Calculated properties

r2SCAN meta-GGA gives GdSeF (space group P4/nmm) a Gd–F nearest-neighbor distance of 2.50 Å and a Gd–Se nearest-neighbor distance of 2.95 Å.

r2SCAN+U+rVV10 predicts that NaMo₆Cl₁₃ (space group P1̄) has a Mo–Cl nearest-neighbor distance of 2.41 Å and a Na–Cl nearest-neighbor distance of 2.66 Å.